Relaxed structures from a DFT study of these cases:
- C on O's site with added F near the interface of amorphous HfO2 on amorphous InGaZnO4
- C on O's site near the interface of amorphous HfO2 on amorphous InGaZnO4

They can include metastable forms and reference structures, such as a clean host or a free molecule. Learned potentials proposed many of the starting structures, and made any amorphous part.

A periodic cell (CFGa20Hf40In20O159Zn20, charge +3), relaxed in r2SCAN:
261
Lattice="11 0 0 0 11 0 0 0 26.3517" pbc="T T T"
O 7.937 1.043 0.068
O 6.078 8.405 0.124
In 1.765 9.335 0.23
O 4.419 5.684 0.441
O 5.271 0.089 0.465
Ga 0.863 4.383 0.703
O 3.452 8.261 0.704
O 10.343 5.584 0.81
In 9.581 2.147 0.889
Zn 5.27 2.032 0.957
O 0.234 7.935 1.202
Zn 6.957 7.456 1.579
O 7.657 9.769 1.562
O 7.156 5.403 1.721
In 1.908 1.067 1.84
In 4.911 9.57 1.803
In 9.721 9.517 1.874
O 0.806 10.265 1.902
O 0.773 2.864 1.962
O 1.805 5.419 2.009
Zn 7.3 0.59 2.062
O 3.671 2.208 2.121
Ga 9 5.503 2.132
In 3.665 6.567 2.156
O 6.612 2.383 2.366
O 8.728 7.398 2.366
O 9.241 3.695 2.61
Ga 0.699 6.84 2.621
O 9.273 0.897 2.689
O 3.306 10.547 2.744
Zn 2.899 3.804 2.808
O 5.332 7.747 2.805
Zn 6.179 4.16 2.918
O 2.097 7.806 3.316
O 4.489 4.833 3.464
Ga 1.833 9.676 3.534
O 5.889 10.873 3.456
Zn 4.365 1.09 3.603
O 10.451 5.964 3.707
Zn 8.228 2.436 3.82
In 0.076 3.851 3.751
O 10.259 9.226 3.949
O 1.294 0.635 4.062
In 10.262 0.306 4.545
O 1.952 3.906 4.534
In 9.045 7.564 4.533
O 7.462 5.993 4.848
In 5.769 7.223 4.751
Ga 6.891 10.368 4.862
O 6.818 3.194 4.97
O 7.276 8.637 5.036
O 10.161 2.558 5.101
O 3.865 6.558 5.24
O 8.275 0.548 5.328
O 3.896 1.957 5.335
O 2.447 9.576 5.333
In 3.669 4.443 5.527
In 2.198 0.684 5.959
Ga 7.138 4.634 6.045
Ga 3.002 7.967 5.967
Zn 5.637 2.009 6.052
O 0.1 10.62 6.42
O 6.084 10.976 6.452
O 9.651 7.601 6.658
O 4.753 8.411 6.739
Ga 10.681 2.988 6.796
Zn 0.351 8.751 6.797
O 5.506 4.962 6.908
O 0.169 4.715 7.146
O 1.682 7.399 7.084
Ga 7.892 0.797 7.16
O 8.435 4.679 7.329
Ga 9.812 5.902 7.419
O 1.109 1.906 7.462
Ga 4.93 10.04 7.518
O 3.068 4.232 7.584
O 3.332 10.967 7.644
O 6.692 2.162 7.688
O 9.368 2.052 7.791
Zn 5.423 6.92 7.772
Zn 1.736 5.665 7.953
In 10.643 0.413 8.307
O 8.619 10.463 8.258
Ga 4.698 4.351 8.675
In 8.649 8.36 8.699
Zn 2.224 2.837 8.751
O 6.824 7.502 8.929
O 0.765 9.65 8.903
In 8.084 3.375 9.008
O 9.827 6.605 9.102
Ga 2.519 10.166 9.068
O 4.413 6.122 9.221
O 5.621 10.601 9.203
Zn 5.7 1.6 9.346
O 4.112 2.665 9.473
O 3.579 8.723 9.53
O 6.319 4.341 9.733
O 1.808 5.719 9.896
Ga 3.014 7.046 10.249
O 7.371 1.866 10.336
C 6.305 10.073 10.252
O 10.427 0.438 10.373
O 1.408 2.819 10.59
O 9.259 4.013 10.624
O 9.429 8.919 10.614
In 8.319 0.022 10.734
O 2.793 0.11 10.663
In 6.179 6.331 10.652
Ga 0.176 9.543 10.742
Ga 9.61 5.842 10.755
O 5.679 9.434 11.096
O 1.785 8.489 11.312
Ga 1.409 4.568 11.423
Ga 3.601 9.472 11.371
In 3.298 2.178 11.502
O 8.105 6.577 11.524
Zn 0.736 1.122 11.686
Zn 6.485 3.219 11.688
O 4.296 7.074 11.682
O 0.016 5.701 11.883
F 5.197 1.668 12.046
O 3.185 4.274 11.974
O 5.912 4.973 12.448
In 9.4 3.307 12.617
In 8.631 8.392 12.636
O 0.304 10.124 12.555
O 8.207 10.464 12.728
Ga 4.122 5.588 12.808
O 10.526 1.701 13.082
O 7.553 2.425 13.13
Ga 1.083 8.473 13.14
O 4.008 9.738 13.099
O 2.29 1.368 13.199
O 0.853 4.004 13.448
O 2.018 6.837 13.495
O 10.401 7.705 13.533
Zn 7.34 5.861 13.589
O 6.995 7.759 13.677
Zn 9.895 10.942 13.703
Zn 5.466 8.767 13.8
O 9.152 4.931 13.859
Hf 0.158 5.843 14.12
Zn 2.887 10.76 14.242
Hf 1.086 2.346 14.589
Hf 7.052 1.21 14.661
O 4.148 5.642 14.655
O 1.757 9.039 14.833
O 8.622 0.045 15.226
O 5.227 2.25 15.286
Hf 2.943 7.347 15.339
O 6.972 4.991 15.357
O 0.367 0.513 15.523
O 4.727 8.278 15.539
O 10.355 2.931 15.559
Hf 5.215 4.228 15.613
O 5.883 10.775 15.711
O 1.567 5.881 15.773
O 7.917 2.405 15.945
O 2.361 3.052 15.945
O 10.101 5.974 15.932
Hf 8.863 4.366 15.988
O 2.916 0.043 16.127
Hf 9.618 1.241 16.484
Hf 4.554 0.942 16.83
Hf 1.111 9.908 16.763
O 7.561 7.797 16.955
Hf 6.002 9.061 16.985
O 10.719 8.288 17.13
O 2.342 7.99 17.202
Hf 0.516 6.429 17.408
O 5.237 4.478 17.506
O 0.004 4.26 17.635
O 10.205 10.664 17.73
Hf 1.867 3.443 17.82
O 8.24 4.757 17.847
O 5.998 1.586 18.133
O 5.165 7.615 18.149
Hf 8.993 8.753 18.182
O 9.266 2.009 18.335
O 3.517 2.223 18.312
Hf 6.77 6.201 18.309
O 7.438 10.087 18.324
O 4.738 10.256 18.256
O 1.981 10.318 18.474
O 2.169 5.328 18.593
O 0.985 1.981 18.868
Hf 3.443 8.607 19.03
Hf 9.845 3.788 19.238
Hf 5.28 3.261 19.256
O 10.565 6.173 19.304
O 8.128 7.269 19.357
Hf 9.936 0.503 19.657
Hf 6.402 0.364 19.774
Hf 2.596 0.849 19.788
O 5.853 5.345 19.831
O 1.641 7.862 19.77
O 10.037 9.216 19.908
O 6.89 2.555 20.287
O 4.629 1.327 20.43
O 8.598 4.774 20.438
Hf 1.387 5.877 20.395
O 3.072 9.984 20.63
O 8.238 0.116 20.719
O 0.439 4.117 20.685
O 4.235 7.669 20.701
O 0.619 0.249 20.78
O 9.751 2.265 20.785
O 4.144 3.866 20.806
Hf 9.277 6.6 20.967
Hf 0.775 9.184 21.117
O 2.332 2.062 21.445
O 6.064 9.98 21.437
Hf 4.684 5.772 21.609
Hf 7.629 3.631 21.832
O 0.146 7.076 21.778
Hf 0.435 2.349 21.895
O 8.029 7.842 21.925
O 2.55 5.959 22.01
O 6.527 5.258 22.325
Hf 4.235 9.241 22.259
Hf 4.185 2.38 22.351
Hf 7.967 9.807 22.359
O 2.124 8.724 22.628
O 10.141 9.585 22.582
O 8.947 5.516 22.821
O 4.069 0.256 22.856
O 6.225 2.489 22.926
O 5.126 7.42 23.111
O 4.181 4.33 23.219
O 8.796 2.885 23.324
O 0.614 0.878 23.482
O 0.477 3.473 23.549
Hf 1.569 6.991 23.468
Hf 7.271 6.756 23.582
O 8.558 0.138 23.988
O 7.278 8.817 24.099
O 3.315 2.169 24.34
Hf 9.722 4.443 24.409
Hf 10.43 10.464 24.393
O 4.002 9.285 24.536
O 6.166 0.337 24.57
Hf 7.361 2.014 24.596
O 0.124 6.051 24.597
O 2.976 6.356 24.728
Hf 4.173 0.26 24.867
O 5.934 5.88 24.915
O 0.644 8.653 24.917
Hf 1.244 2.089 25.008
Hf 4.004 4.347 25.174
O 8.55 6.399 25.21
Hf 4.604 7.431 25.311
O 5.601 3.094 25.731
O 8.255 3.637 25.661
Hf 7.293 10.037 25.787
O 10.765 3.323 25.921
Hf 10.202 7.303 25.872
O 9.333 9.271 25.935
O 10.867 0.796 25.977
O 2.265 3.734 26.032
O 2.428 0.389 26.114
Zn 6.794 4.784 26.272

A periodic cell (CFGa20Hf40In20O159Zn20, charge +2, net moment 1 μB), relaxed in r2SCAN:
261
Lattice="11 0 0 0 11 0 0 0 26.3517" pbc="T T T"
O 7.826 1.036 0.068
O 6.015 8.393 0.108
In 1.702 9.315 0.226
O 4.38 5.694 0.417
O 5.169 0.071 0.456
Ga 0.852 4.334 0.723
O 3.413 8.263 0.653
In 9.479 2.166 0.876
O 10.359 5.592 0.879
Zn 5.211 2.01 0.97
O 0.199 7.953 1.126
O 7.614 9.76 1.54
Zn 6.971 7.502 1.573
O 7.17 5.431 1.677
In 4.832 9.548 1.809
In 1.873 1.041 1.885
In 9.684 9.53 1.857
O 0.731 10.289 1.858
O 0.769 2.85 2.002
O 1.837 5.364 1.99
Zn 7.235 0.57 2.078
O 3.65 2.155 2.188
Ga 8.985 5.507 2.233
In 3.632 6.593 2.16
O 8.768 7.443 2.318
O 6.584 2.398 2.353
Ga 0.657 6.773 2.485
O 9.229 3.668 2.633
O 9.213 0.891 2.673
Zn 6.165 4.193 2.822
O 5.348 7.726 2.771
O 3.205 10.45 2.814
Zn 2.934 3.778 2.884
O 2.005 7.812 3.149
O 5.847 10.825 3.439
O 4.521 4.88 3.469
Ga 1.646 9.607 3.567
Zn 4.247 0.945 3.679
O 10.468 5.929 3.65
Zn 8.151 2.435 3.786
In 0.102 3.841 3.798
O 10.31 9.271 3.931
O 1.226 0.595 4.09
O 7.706 5.917 4.53
In 9.118 7.579 4.523
In 10.189 0.356 4.573
O 2.004 3.971 4.599
In 5.82 7.058 4.689
Ga 6.83 10.308 4.872
O 6.843 3.197 5.038
O 3.726 6.789 5.011
O 7.258 8.573 5.036
O 10.215 2.596 5.195
O 8.188 0.566 5.275
O 3.784 1.713 5.389
O 2.101 9.417 5.443
In 3.677 4.751 5.548
Ga 7.319 4.739 5.9
In 2.033 0.629 6.046
Zn 5.495 2.132 6.001
Ga 3.034 7.993 6.149
O 5.685 5.524 6.325
O 6.013 0.044 6.404
O 9.895 7.51 6.501
O 10.964 10.694 6.483
Zn 0.416 8.756 6.701
Ga 10.648 3.014 6.933
O 4.75 8.451 6.857
Ga 7.773 0.93 7.085
O 0.118 4.723 7.384
O 8.409 4.794 7.393
O 1.817 7.385 7.376
Ga 4.844 10.155 7.484
O 1.029 1.888 7.609
O 3.335 4.416 7.588
Ga 9.801 6.041 7.556
O 6.529 2.258 7.679
Zn 5.606 6.896 7.708
O 3.132 10.791 7.689
O 9.225 2.091 7.775
Zn 1.781 5.551 8.014
O 8.425 10.586 8.202
In 10.441 0.34 8.4
O 7.298 7.089 8.647
O 0.644 9.503 8.839
In 7.886 3.388 8.985
Zn 2.085 2.209 9.14
Zn 5.534 1.538 9.246
In 7.912 8.918 9.201
Ga 2.389 9.998 9.197
O 5.552 10.584 9.169
Ga 4.238 4.474 9.265
O 4.647 6.332 9.311
O 10.348 6.632 9.293
O 3.984 2.62 9.597
O 3.614 8.722 9.714
O 2.437 5.339 10.031
O 6.186 4.335 10.063
Ga 0.069 8.231 10.067
O 7.13 1.795 10.319
O 2.371 0.388 10.361
O 10.268 0.88 10.364
O 9.226 3.882 10.514
Ga 3.178 7.039 10.48
In 6.455 6.413 10.566
O 9.462 8.943 10.627
Ga 5.05 9.488 10.553
Ga 9.744 5.625 10.734
O 1.493 2.712 10.947
O 6.607 8.643 10.905
O 1.525 7.835 11.112
In 8.504 0.666 11.338
Zn 0.774 0.524 11.543
In 3.397 1.881 11.644
Ga 1.772 4.405 11.611
O 8.312 6.384 11.59
Zn 6.67 3.254 11.846
O 0.112 5.229 11.895
O 4.59 6.888 11.888
O 3.568 4.056 12.113
F 4.368 9.698 12.24
C 5.498 1.53 12.361
In 9.997 3.245 12.481
In 8.796 8.411 12.597
O 0.487 9.92 12.609
O 8.151 2.216 12.832
O 5.929 0.602 12.963
Ga 4.397 5.397 12.981
Ga 1.197 8.297 13.047
O 8.419 10.48 12.997
O 10.969 1.538 13.136
O 6.185 4.685 13.132
Zn 5.537 8.18 13.288
O 10.532 7.46 13.396
O 2.825 0.913 13.455
O 1.286 3.898 13.557
O 2.171 6.743 13.57
Zn 7.854 5.813 13.662
O 7.269 7.656 13.726
Zn 10.412 10.746 13.931
O 9.477 4.639 13.969
Hf 0.394 5.703 14.164
Zn 3.267 10.277 14.448
Hf 1.53 2.097 14.486
Hf 7.599 0.981 14.619
O 4.353 5.688 14.808
O 4.533 8.636 14.829
O 1.838 8.905 14.922
O 5.821 2.36 15.058
Hf 5.763 4.328 15.345
O 9.199 10.994 15.394
O 0.835 0.386 15.635
Hf 3.089 7.232 15.591
O 8.551 2.419 15.733
O 7.418 5.312 15.67
O 6.4 10.876 15.735
O 2.97 2.717 15.809
O 0.184 2.904 15.842
O 1.709 5.646 15.914
O 10.256 6.048 15.852
Hf 9.241 4.314 16.147
O 3.848 10.758 16.252
Hf 4.637 1.506 16.54
Hf 10.14 1.296 16.656
Hf 5.572 9.27 16.676
Hf 0.966 9.677 16.829
O 7.157 8.053 17.083
O 10.48 8.231 17.177
O 5.433 4.256 17.268
O 4.428 7.597 17.254
O 2.003 7.878 17.255
Hf 1.8 3.476 17.416
Hf 0.461 6.43 17.481
O 10.837 4.344 17.639
O 8.316 4.685 17.931
O 10.376 10.638 17.855
Hf 6.845 6.07 18.034
O 5.841 1.501 18.086
Hf 8.809 8.79 18.21
O 9.292 2.023 18.342
O 3.461 2.416 18.261
O 2.15 10.293 18.27
O 1.005 1.974 18.428
O 2.05 5.217 18.583
O 5.085 9.829 18.605
O 7.851 10.49 18.628
Hf 3.344 8.572 18.973
Hf 5.205 3.3 19.17
O 8.073 7.155 19.214
Hf 9.804 3.808 19.335
O 10.517 6.114 19.349
O 5.739 5.416 19.541
Hf 2.491 0.902 19.618
Hf 9.534 0.453 19.686
Hf 6.216 0.243 19.804
O 1.523 7.841 19.764
O 9.843 9.021 19.988
O 6.789 2.578 20.201
O 4.487 1.308 20.354
Hf 1.327 5.807 20.401
O 8.551 4.784 20.508
O 4.169 7.628 20.549
O 0.427 0.24 20.579
O 2.904 10 20.57
O 0.396 4.034 20.71
O 9.616 2.248 20.808
O 4.133 3.892 20.773
Hf 9.199 6.662 20.948
O 8.004 0.228 21.002
Hf 0.66 9.193 21.084
O 2.213 2.033 21.322
Hf 4.614 5.789 21.543
O 5.919 9.908 21.464
Hf 7.516 3.556 21.782
O 0.074 7.019 21.791
Hf 0.332 2.234 21.883
O 7.871 7.829 21.874
O 2.506 5.982 21.993
O 6.45 5.239 22.208
Hf 4.089 9.251 22.216
Hf 4.072 2.369 22.297
Hf 7.831 9.781 22.424
O 2.002 8.724 22.586
O 10.03 9.569 22.571
O 3.965 0.239 22.815
O 6.101 2.449 22.887
O 8.873 5.567 22.852
O 5.01 7.396 23.037
O 4.088 4.311 23.187
O 8.657 2.874 23.324
O 0.571 0.806 23.448
O 0.358 3.393 23.526
Hf 7.196 6.709 23.543
Hf 1.478 6.992 23.465
O 8.467 0.077 24.045
O 7.182 8.738 24.124
O 3.216 2.131 24.273
Hf 9.644 4.405 24.384
Hf 10.355 10.417 24.395
O 6.077 0.295 24.544
O 3.907 9.271 24.483
Hf 7.232 2.004 24.606
O 0.044 6.017 24.588
O 2.903 6.354 24.714
Hf 4.082 0.245 24.839
O 5.84 5.833 24.841
O 0.572 8.621 24.888
Hf 1.165 2.063 24.998
Hf 3.957 4.348 25.15
O 8.449 6.332 25.249
Hf 4.541 7.431 25.282
O 5.53 3.052 25.704
O 8.202 3.594 25.676
Hf 7.229 10.018 25.788
O 10.755 0.799 25.928
O 10.716 3.332 25.936
Hf 10.119 7.257 25.874
O 9.263 9.229 25.914
O 2.227 3.687 26.003
O 2.35 0.387 26.104
Zn 6.813 4.863 26.223

A periodic cell (CFGa20Hf40In20O159Zn20, charge +2, net moment 1 μB), relaxed in r2SCAN:
261
Lattice="11 0 0 0 11 0 0 0 26.3517" pbc="T T T"
O 7.837 1.028 0.061
O 6.023 8.386 0.111
In 1.712 9.311 0.229
O 4.371 5.688 0.428
O 5.179 0.065 0.456
Ga 0.85 4.336 0.728
O 3.419 8.257 0.669
In 9.481 2.169 0.874
O 10.361 5.591 0.897
Zn 5.223 2.004 0.976
O 0.217 7.952 1.132
O 7.62 9.757 1.545
Zn 6.989 7.499 1.572
O 7.175 5.426 1.701
In 4.847 9.544 1.811
In 1.883 1.041 1.888
In 9.699 9.548 1.861
O 0.748 10.287 1.863
O 0.778 2.848 1.999
O 1.84 5.364 1.994
Zn 7.247 0.565 2.076
O 3.664 2.151 2.188
In 3.639 6.591 2.178
O 6.624 2.397 2.313
Ga 8.987 5.511 2.263
O 8.79 7.453 2.309
Ga 0.668 6.776 2.492
O 9.248 3.668 2.64
O 9.241 0.877 2.661
O 5.364 7.725 2.766
O 3.223 10.445 2.811
Zn 2.948 3.775 2.878
Zn 6.187 4.167 2.865
O 2.017 7.809 3.167
O 5.862 10.827 3.438
O 4.53 4.884 3.461
Ga 1.67 9.608 3.578
Zn 4.253 0.935 3.682
O 10.482 5.939 3.666
Zn 8.188 2.408 3.778
In 0.123 3.849 3.796
O 10.34 9.281 3.934
O 1.26 0.594 4.095
O 7.748 5.933 4.5
In 9.15 7.6 4.526
In 10.225 0.364 4.581
O 2.023 3.979 4.592
In 5.853 7.061 4.67
Ga 6.856 10.318 4.866
O 6.835 3.217 4.953
O 3.764 6.805 5.027
O 7.286 8.581 5.038
O 10.246 2.594 5.188
O 8.218 0.581 5.259
O 3.805 1.724 5.379
In 3.699 4.759 5.535
O 2.146 9.429 5.456
Ga 7.356 4.728 5.845
Zn 5.521 2.139 5.982
In 2.067 0.64 6.062
Ga 3.09 8.014 6.174
O 5.728 5.509 6.285
O 6.055 0.061 6.393
O 9.909 7.568 6.524
O 0.002 10.712 6.491
Zn 0.478 8.783 6.705
Ga 10.672 3.032 6.924
O 4.807 8.485 6.858
Ga 7.809 0.933 7.084
O 0.164 4.746 7.345
O 8.506 4.734 7.284
O 1.857 7.404 7.387
Ga 9.829 6.048 7.517
Ga 4.897 10.187 7.501
O 1.06 1.911 7.623
O 6.567 2.289 7.629
O 3.355 4.387 7.562
Zn 5.709 6.917 7.638
O 3.188 10.837 7.707
O 9.266 2.088 7.762
Zn 1.819 5.559 8.002
O 8.482 10.592 8.2
In 10.496 0.373 8.417
O 7.453 6.951 8.511
O 0.761 9.571 8.846
In 7.926 3.435 8.925
In 8.13 8.778 8.996
Zn 2.13 2.276 9.14
O 5.617 10.671 9.148
Zn 5.574 1.601 9.248
Ga 4.295 4.508 9.211
O 4.682 6.374 9.178
O 10.41 6.655 9.245
Ga 2.502 10.075 9.26
O 4.017 2.663 9.629
O 3.74 8.806 9.764
O 6.192 4.368 9.981
O 2.482 5.382 9.986
Ga 0.182 8.243 10.003
O 7.224 1.89 10.234
O 2.436 0.462 10.425
O 10.25 0.909 10.386
O 9.294 3.913 10.445
Ga 3.277 7.077 10.408
In 6.479 6.442 10.5
O 9.569 8.946 10.545
Ga 5.271 9.539 10.545
O 6.804 8.595 10.642
Ga 9.791 5.657 10.687
O 1.476 2.782 10.932
O 1.606 7.866 11.083
In 8.433 0.59 11.241
Zn 0.788 0.627 11.53
O 8.338 6.368 11.536
Ga 1.789 4.483 11.569
In 3.425 1.992 11.677
O 4.635 6.854 11.746
Zn 6.627 3.138 11.759
O 0.132 5.298 11.877
F 5.383 1.45 12.055
O 3.578 4.103 12.102
In 9.911 3.236 12.398
In 8.807 8.403 12.463
C 4.753 9.614 12.518
O 0.526 9.991 12.588
O 8.083 2.128 12.807
O 3.596 9.649 12.779
Ga 4.518 5.44 12.892
O 8.133 10.424 12.877
Ga 1.218 8.347 12.974
O 10.954 1.614 13.145
O 6.21 4.559 13.072
O 10.551 7.531 13.358
O 2.813 1.115 13.473
O 1.321 4.021 13.542
Zn 7.814 5.784 13.6
O 2.154 6.812 13.572
O 7.346 7.631 13.651
O 9.464 4.628 13.922
Zn 6.146 8.995 13.988
Zn 10.582 10.774 13.988
Hf 0.315 5.754 14.136
Hf 1.489 2.28 14.445
Hf 7.615 0.97 14.543
O 4.331 5.585 14.732
Zn 2.973 10.557 14.663
O 1.86 8.943 14.933
O 5.835 2.2 15.055
O 4.685 8.374 15.22
O 9.259 0.029 15.295
Hf 5.739 4.23 15.279
O 6.562 10.425 15.292
Hf 3.072 7.174 15.42
O 0.909 0.363 15.628
O 7.349 5.265 15.596
O 8.538 2.398 15.728
O 2.898 2.773 15.858
O 0.159 2.902 15.862
O 1.663 5.641 15.876
O 10.214 6.044 15.854
Hf 9.16 4.333 16.155
O 4.066 10.832 16.216
Hf 10.151 1.287 16.648
Hf 4.556 1.668 16.619
Hf 5.643 9.25 16.822
Hf 1.035 9.636 16.854
O 7.315 8.116 17.006
O 5.29 4.01 17.171
O 2.214 7.839 17.218
O 10.594 8.206 17.201
Hf 1.739 3.44 17.469
Hf 0.514 6.399 17.466
O 10.798 4.343 17.648
O 4.857 7.461 17.724
O 10.37 10.602 17.831
O 8.227 4.73 17.9
O 5.825 1.44 18.085
Hf 6.704 6.232 18.073
Hf 8.872 8.794 18.194
O 9.267 2.017 18.317
O 3.406 2.404 18.34
O 2.234 10.274 18.25
O 0.962 1.89 18.401
O 2.02 5.201 18.588
O 7.849 10.469 18.608
O 5.059 9.866 18.709
Hf 3.426 8.504 19.032
Hf 5.2 3.286 19.199
O 7.988 7.219 19.235
Hf 9.716 3.834 19.312
O 10.48 6.126 19.331
O 5.701 5.344 19.531
Hf 9.533 0.465 19.67
Hf 2.478 0.853 19.651
O 1.54 7.814 19.735
Hf 6.211 0.241 19.846
O 9.859 8.96 20.001
O 6.794 2.559 20.204
O 4.485 1.296 20.386
Hf 1.282 5.799 20.41
O 8.501 4.817 20.507
O 0.416 0.218 20.564
O 2.876 9.97 20.604
O 0.351 4.023 20.672
O 4.172 7.612 20.659
O 9.586 2.254 20.788
O 4.121 3.867 20.802
Hf 9.176 6.693 20.932
O 8.024 0.197 20.991
Hf 0.673 9.166 21.087
O 2.19 2.026 21.329
O 5.918 9.918 21.514
Hf 4.583 5.748 21.6
Hf 7.505 3.56 21.792
O 0.064 7.014 21.784
Hf 0.305 2.247 21.876
O 7.852 7.829 21.89
O 2.469 5.942 22.003
O 6.433 5.234 22.227
Hf 4.056 2.35 22.315
Hf 4.085 9.234 22.265
Hf 7.834 9.777 22.441
O 2 8.697 22.605
O 10.04 9.558 22.575
O 3.947 0.233 22.835
O 6.092 2.444 22.886
O 8.865 5.566 22.853
O 5.011 7.389 23.096
O 4.079 4.307 23.208
O 8.651 2.872 23.322
O 0.557 0.815 23.441
O 0.35 3.403 23.515
Hf 1.467 6.971 23.482
Hf 7.192 6.705 23.563
O 8.476 0.074 24.045
O 7.204 8.73 24.142
O 3.211 2.128 24.286
Hf 9.634 4.411 24.388
Hf 10.363 10.411 24.396
O 6.082 0.284 24.541
O 3.901 9.269 24.509
Hf 7.23 1.997 24.61
O 0.032 6.013 24.604
O 2.897 6.347 24.723
Hf 4.085 0.246 24.859
O 5.845 5.813 24.866
O 0.572 8.612 24.898
Hf 1.159 2.064 24.994
Hf 3.962 4.337 25.174
O 8.449 6.32 25.263
Hf 4.54 7.415 25.305
O 5.528 3.031 25.7
O 8.199 3.586 25.678
Hf 7.236 10.014 25.795
O 10.761 0.8 25.925
O 10.715 3.336 25.933
Hf 10.117 7.257 25.896
O 9.272 9.231 25.926
O 2.223 3.685 26.007
O 2.352 0.386 26.109
Zn 6.828 4.86 26.248
